First-principles data

formula; system; functional; remark; result
oxygen vacancy near the a-SiO₂/a-InGaZnO₄ interface (model 2); 5.5 Å into the amorphous InGaZnO4 from interface 2, at a site bonded to 3 Ga + 1 In; HISS; "one site in one model; one charge is only metastable; the glass itself may hold the carrier; not converged with the cell's size; a lower structure may be missing; the same calculation in HSE06 missed its lab check"; "transition level above valence band of amorphous InGaZnO4 (+2/+1) 4.28 eV; transition level above valence band of amorphous InGaZnO4 (+2/0) 3.84 eV"
O-deficient site (V_O) with 2 H added, close to the a-Al₂O₃/a-InGaZnO₄ interface; 1.6 Å into the amorphous InGaZnO4 from interface 2; r2SCAN; "one site in one model; one charge is only metastable; the glass itself may hold the carrier; the passivant doesn't stay bonded at the defect; a nearby site is lower; a lower state of another sort isn't counted; includes a wider rearrangement of the stack; an unsure charge correction; the same calculation in HSE06 missed its lab check"; transition level above valence band of amorphous InGaZnO4 (+4/+2) 1.58 eV